## W6Mo3Cr3C7N5 (P1), +1% biaxial strain in the (001) plane
PBEsol results
D(E) averaged from about 0.4 eV below to about 0.4 eV above EF: 0.338 states/eV per atom
strain-induced change in total energy: 4.574 meV atom⁻¹
half-trace of the in-plane stress tensor (compression negative): 7.489 GPa

## CaPd4O8 (R-3m)
r2SCAN results
D(E) averaged from about 0.4 eV below to about 0.4 eV above EF: 0.751 states/eV per atom

## Sb4S3 (R-3m), -1% biaxial strain in the (0001) plane
r2SCAN+D3(BJ) results
D(E) averaged from about 0.4 eV below to about 0.4 eV above EF: 0.097 states/eV per atom
strain-induced change in total energy: 1.474 meV atom⁻¹
half-trace of the in-plane stress tensor (compression negative): -0.941 GPa

## ZrHfGaC (No. 156), using the ZrNbGaC cell parameters
r2SCAN results
D(E) averaged from about 0.4 eV below to about 0.4 eV above EF: 0.329 states/eV per atom

## PdV7Ge4 (No. 164)
r2SCAN results
D(E) averaged from about 0.4 eV below to about 0.4 eV above EF: 0.902 states/eV per atom

## PbO2 (No. 62)
LDA results
D(E) averaged from about 0.4 eV below to about 0.4 eV above EF: 0.564 states/eV per atom

## Al6As3Sb2Bi (No. 12)
PBEsol results
D(E) averaged from about 0.4 eV below to about 0.4 eV above EF: 0.386 states/eV per atom

## YRh2Si2 (No. 139)
HSE06 results
D(E) averaged from about 0.4 eV below to about 0.4 eV above EF: 0.318 states/eV per atom

## Zr4Ni4LiAg (No. 128)
r2SCAN results
D(E) averaged from about 0.4 eV below to about 0.4 eV above EF: 0.737 states/eV per atom
total energy with respect to the P4/m-ordered phase: 1.692 meV atom⁻¹

## Y8C2BiAs3 (No. 38), using the Y8C2BiSb3 cell parameters
r2SCAN+SOC results
D(E) averaged from about 0.4 eV below to about 0.4 eV above EF: 0.717 states/eV per atom

## Y3Au2Al7 (R-3m)
vdW-DF2 results
D(E) averaged from about 0.4 eV below to about 0.4 eV above EF: 0.391 states/eV per atom

## La4BiS7 (No. 115)
GAM results
D(E) averaged from about 0.4 eV below to about 0.4 eV above EF: 0.317 states/eV per atom

## Mn3Pt7 (No. 12), opposite spins on successive (010) layers
PBEsol results
D(E) averaged from about 0.4 eV below to about 0.4 eV above EF: 0.806 states/eV per atom
max. atomic spin moment ms: 3.645 μB
ΔE vs. FM start: -95.60 meV per Mn atom

## HfZr2Pt4Ge4 (No. 71), P = 4 GPa
HSE06 results
remark: doubtful: the average over energy may be far from the value at the Fermi level itself, and can even change the other way
D(E) averaged from about 0.4 eV below to about 0.4 eV above EF: 0.215 states/eV per atom

## MnAl (P4/mmm), spins parallel
WC results
D(E) averaged from about 0.4 eV below to about 0.4 eV above EF: 0.583 states/eV per atom
spin polarization near EF: -40.60 %
max. atomic spin moment ms: 2.279 μB
lab value: MnAl (τ, P4/mmm): ordered moment = 1.94 μB (for Mn)

## Mo6Al7 (No. 166), uniaxially strained by +1% along [0001]
LDA results
D(E) averaged from about 0.4 eV below to about 0.4 eV above EF: 0.583 states/eV per atom

## CuNi7Sn8 (No. 164)
WC results
D(E) averaged from about 0.4 eV below to about 0.4 eV above EF: 0.478 states/eV per atom

## Na2CoSe2 (No. 72), magnetic ordering: 120° spiral
PBEsol results
D(E) averaged from about 0.4 eV below to about 0.4 eV above EF: 0.662 states/eV per atom
max. atomic spin moment ms: 2.031 μB
energy relative to the state initialized with parallel spins: -19.94 meV per Co atom

## Mo4Ru6CoNi (No. 8)
BEEF-vdW results
D(E) averaged from about 0.4 eV below to about 0.4 eV above EF: 1.065 states/eV per atom

## TaNb2Mo3 (No. 123)
r2SCAN results
D(E) averaged from about 0.4 eV below to about 0.4 eV above EF: 0.699 states/eV per atom

## ZrAuIn (P-42m)
r2SCAN results
D(E) averaged from about 0.4 eV below to about 0.4 eV above EF: 0.516 states/eV per atom
total energy with respect to the F-43m-ordered phase: 253.7 meV atom⁻¹

## Sc6Ru3Pd2 (No. 71)
r2SCAN+SOC results
D(E) averaged from about 0.4 eV below to about 0.4 eV above EF: 0.486 states/eV per atom

## VSi2C3 (No. 36), Cmc21 atomic arrangement with 33% mixed pairs
optB86b-vdW results
D(E) averaged from about 0.4 eV below to about 0.4 eV above EF: 0.310 states/eV per atom

## Cr2VNb2N5 (No. 1), atomic ordering with P1 symmetry
GAM results
D(E) averaged from about 0.4 eV below to about 0.4 eV above EF: 0.534 states/eV per atom
spin polarization near EF: 38.12 %
max. atomic spin moment ms: 2.914 μB